Computed values

According to r2SCAN+rVV10 shifted to the HSE06 gap, CsRb2I3 (space group P-3m1) has a long-wavelength refractive index of 1.70, an ε_inf of 2.89, an index of refraction at 589 nm of 1.74, a birefringence Δn at long wavelengths of 0.002, a Δn(589 nm) of 0.002 and an Abbe no. of 27.